Calculated properties

ordered Sn0.25Ge0.25Si0.5O2 (P-1, no. 2) was studied in PBEsol, where its average distance between Sn and its 6 nearest neighbours equals 2.027 Å.